{"formula": "bilayer of boron phosphide on MoSSe (S-Mo-Se from the bottom) in AbA Ba stacking", "case": "stacking sequence read from the bottom up, capital letters denote anions, lattice-matched by strain", "xc": "HSE06 on r²SCAN+rVV10 geometries", "remark": "not checked against measurements", "VBM energy at K with the top-side vacuum level set to zero [eV]": -5.496, "VBM weight on layer 1 from the bottom [%]": 1, "VBM weight on layer 2 from the bottom [%]": 99, "E_CBM(K) − E_vac (top side) [eV]": -4.111, "layer-projected weight of the conduction band minimum (CBM) on layer 1 from the bottom [%]": 6, "layer-projected weight of the conduction band minimum (CBM) on layer 2 from the bottom [%]": 94}
{"formula": "Hf–N bond cleavage in Hf(OH)3-NHHf(OH)3 (a cluster model of an oxidized hafnium nitride surface) by HF2⁻ in aqueous solution", "case": "3 additional explicit water molecules, 1 M etchant, pathway in which the metal first binds the incoming group", "xc": "ωB97M-V/SMD//B3LYP-D4", "remark": "this method missed its lab check; rough, as its top isn't a saddle; the metal has fewer neighbors than in many solids, so may react far more easily than its film; the metal may hold too few waters; ωB97M-V's barriers on metals are below measured ones; forms with a further bridge, which can be much lower, were left out", "free energy of activation ΔG_act (25 °C, max. rise from reactants or any prior minimum) [kJ mol⁻¹]": 65.3, "common logarithm of the transition-state theory (TST) rate per bond per second in 1 molar etchant at 25 °C": 1.4}
{"formula": "clean (11-20)-oriented GaN surface", "case": "neutral As atom on N's site, A = 1.14 nm² per surface cell", "xc": "HSE06-D3(BJ)//r²SCAN+rVV10", "remark": "r2SCAN+rVV10 missed its lab check", "surface segregation energy from the fifth atomic layer (negative if favorable) [eV]": -3.33, "layer-5-to-layer-2 segregation energy, counting atomic layers (negative means favourable) [eV]": -0.52, "total-energy difference E_3 − E_5 for segregation from the fifth to the third atomic layer [eV]": -0.31, "segregation energy from layer 5 to layer 4, negative if favorable [eV]": -0.07}
{"formula": "transition state of the gas-phase protolysis MnCp2 + PH3 → Mn(PH2)Cp + CpH", "case": "sextet path", "xc": "ωB97X-D3(BJ)", "d(H–C) of the forming bond [Å]": 1.38, "MBO of the forming H–C bond": 0.45}
{"formula": "near-interfacial H_i defect in an a-La2O3/a-SiO2 stack", "case": "a-La2O3, 1.6 Å from interface 1, neighbours 1 La + 1 O at q = +1, 3 La at q = -1, E_F = VBM of a-La2O3, μ from the H2 molecule", "xc": "r2SCAN meta-GGA", "remark": "one site in one model; its depth differs with its charge; not checked against measurements", "E_form(q = +1) [eV]": -2.16}
{"formula": "chlorinated alpha-Al2O3 (0001) with 5.1 terminal Cl per nm² plus 5.1 bridging OH per nm²", "case": "Hf atom (in C9H24HfN3; bonded to 3 N, and to 2 Cl and O of the surface) of the adsorbed product of the step O-H* + Hf(NEtMe)4 → O-Hf(NEtMe)3* + HNEtMe, θ = 0.73 nm⁻²", "xc": "HSE06 ΔSCF on r²SCAN+rVV10 geometries", "remark": "not checked against measurements; the product may have lower forms; less sure for a transition metal in a compound", "hafnium 4f7/2 photoemission binding-energy shift ΔE_b, referenced to Hf bound to 4 N in tetrakis(ethylmethylamino)hafnium gas [eV]": 3.62}
{"formula": "cleavage of the Si–Si bond in the Si cluster model SiF3-SiH(SiH3)2 by HF in water", "case": "3 extra explicit H2O, [etchant] = 1 M, associative pathway", "xc": "ωB97M-V/SMD//B3LYP-D4", "remark": "this method missed its lab check; no saddle was found, so a constrained structure stands in for it", "electronic energy of the third transition state relative to the separated reactants (Si-O forms and 2 H transfers) [kJ/mol]": 35.1}
{"formula": "gaseous Co(CO)(NO)(NMe3)", "case": "name: carbonyl(nitrosyl)(trimethylamine)cobalt", "xc": "B2GP-PLYP-D3(BJ)//ωB97X-D3(BJ)", "remark": "not checked against measurements", "IE_v [eV]": 6.71, "adiabatic IE [eV]": 6.21, "adiabatic electron affinity (AEA) [eV]": 0.83, "VDE (anion) [eV]": 1.34}
{"formula": "solution-phase reaction H2O + Ge(OH)3(NHGeF3) → Ge(OH)3(NH2) + GeF3(OH) (solvent: water)", "case": "solutes in molecular (undissociated) form, 1 M in pure water, implicit solvation only", "xc": "ωB97M-V/C-PCM//B3LYP-D4", "remark": "checked against only a few measurements", "ΔG_rxn at 25 °C [kJ mol⁻¹]": -6.3}
{"formula": "fluorinated rutile SnO2(110) (9.3 F/nm²)", "case": "top Sn atom (originally bonded to 5 O and 1 F) carrying 1 NMe3, surface area of 1.29 nm² per cell", "xc": "r²SCAN+rVV10", "remark": "a state may be metastable; sensitive to the slab's thickness", "Bader atomic charge of Sn [e]": 2.50, "Q_Bader(ligands, total) [e]": 0.30, "outward displacement of the Sn atom [Å]": 0.11, "minimum Sn-surface bond length [Å]": 2.05, "no. of Sn-surface bonds left": 5}
{"formula": "Mg at the coherent interface of Cu(111) with two sheets of h-BN", "case": "one solute atom per 0.66 nm², matched at 1:1 surface cells, rotated by 0°, BN strained by 0.7% and 0.7%", "xc": "RPBE+D4", "remark": "the same calculation in r2SCAN missed its lab check; an idealized interface, with no sites tried inside the BN; its dispersion energy is unsure; its electronic state is unsure", "solute-induced change in the work of separation per solute atom in the Rice-Wang model, solute on the Cu side after fracture (negative = embrittling) [eV]": -0.23}
{"formula": "cleavage of chlorine from surface-bound AlClI, with AlI and Cl both staying adsorbed, on Ni2Al3(10-11) terminated by aluminum", "xc": "RPBE//rev-vdW-DF2", "remark": "this method puts whole depositions too far uphill", "ΔE_r (each adsorbed species calculated separately) [eV]": -0.57}
{"formula": "bixbyite In2O3", "sg": "Ia-3", "case": "Ga on In's site next to a vacancy of In, on the In site with 6 O neighbours at a mean 2.19 Å and the In site with 6 O neighbours at a mean 2.19 Å, net spin 0 μB at charge -1 and 1 μB at charge -2, in a metastable form at charge -1", "xc": "HISS", "remark": "a lower electronic state was found; one charge is never the lowest (negative U); one vibration describes it poorly; such barriers missed their lab check, and real ones can be far lower", "classical electron-capture energy barrier from the crossing of the configuration-coordinate curves, initial charge -1 [eV]": 1.01}
{"formula": "GaN(0001) with 3 F per 4 outermost Ga atoms", "case": "etch step *GaF2 + HF(g) → *GaF2-F + H (on 1 N) (HF splitting its H-F bond), surface area of 1.05 nm² per cell", "xc": "RPBE//r²SCAN+rVV10", "remark": "not checked against measurements; other bonds change too; the polar slab has an unscreened field; the product isn't quite the equation's", "energy of the product relative to the separated reactants [eV]": 0.34}
{"formula": "Br-terminated Si(100)-(2×1) (one Br per dimer atom)", "case": "one impact of a neutral 25 eV Ne atom, incident along the surface normal, aim point 0.1 Å from the topmost Si, trajectory 0.77 Å from Br (2.1 Å above the top) and 0.10 Å from a top Si, T = 0 K, depth measured down from the topmost host atom (negative above)", "xc": "r²SCAN molecular dynamics", "remark": "one trajectory, not a mean", "net potential-energy increase ΔE_p after 112.1 fs [eV]": 8.56, "net potential-energy increase ΔE_p after 490.1 fs [eV]": 8.11}
{"formula": "Si vacancy near the nitrided SiO2/4H-SiC interfaces on both polar faces", "case": "5.8 Å into the 4H-SiC from interface 1, the Si face, (0001), of 4H-SiC against nitrided SiO2, at a site bonded to 4 C, Fermi level at the VBM of 4H-SiC, against Si", "xc": "r2SCAN meta-GGA", "remark": "one site in one model; the defect moves or rebonds away from this site; not checked against measurements", "E_form(q = +2) [eV]": 4.15, "E_form(q = 0) [eV]": 6.69}